Computed values

formula & system & functional & remark & magnitude of the difference between its faces' vacuum levels [eV] \\
\hline
freestanding Hf$_{0.5}$Zr$_{0.5}$O$_2$ membrane with ($\bar{1}$11) faces and 5 cation layers, derived from the monoclinic P21/c polymorph & alternating Hf/Zr layers, coverage of 4 HF per 44 Å² surface cell on each side & r²SCAN+rVV10 & not checked against measurements; sensitive to the arrangement of H & 0.03 \\